{"compound": "GaNaS3", "space_group": "No. 4", "method": "r2SCAN", "DOS effective mass m_d* of the conduction band [m₀]": 0.89, "effective density of states in the conduction band at 300 K [per cm³]": 2.1e+19, "gap to the next-higher conduction band [eV]": 0.82, "hole effective mass m_p* [m₀]": 1.1, "density-of-states mass m_d* for holes [m₀]": 1.5, "effective density of states for holes at T = 300 K [per cm³]": 4.8e+19}
{"compound": "beta-gallium(III) selenide", "space_group": "No. 9", "method": "r2SCAN", "DOS effective mass m_d* of the conduction band [m₀]": 0.19, "effective density of states in the conduction band at 300 K [per cm³]": 2e+18, "gap to the next-higher conduction band [eV]": 0.51, "hole effective mass m_p* [m₀]": 0.75, "density-of-states mass m_d* for holes [m₀]": 1.4, "effective density of states for holes at T = 300 K [per cm³]": 4.1e+19}